monoclinic TaCaBa₂S₆ (C2/m, no. 12) by SevenNet-0 (machine-learned potential) => formation energy from the elements -1.59 eV atom⁻¹
MgNbCo2 (Fm-3m) by MS1 => formation energy from the elements -0.17 eV atom⁻¹
tetragonal Hg₃CdS₄ (I4̄2m, no. 121) by DFT (r2SCAN) => calculated band gap Eg 0.20 eV
cubic SnCoCu₂ (F4̄3m, no. 216), on the lattice of Au2CoSn by SCAN => near-Fermi-level density of states (DOS, window half-width ≈ 0.2 eV) 0.294 states/eV per atom, mean Fermi speed 9.083 10⁵ m/s, spin polarization P close to the Fermi level -14.48 %, highest spin magnetic moment among all atomic sites 1.938 μB
La3CdO4 (Pm-3m) by LDA+U => V/N 15.9 Å3/atom
orthorhombic Rb₂GeSb₂ (Ibam, no. 72) by DFT (r2SCAN) => calculated band gap Eg 0.68 eV
CrAlF6 (Fm-3m) by DFT (r2SCAN) (remark: doubtful) => directional harmonic mean hole mass ⟨1/mh*⟩⁻¹ 4.205 m_0
Ge3SeTe2 (P3m1) by r2SCAN+rVV10 => incompressibility 38 GPa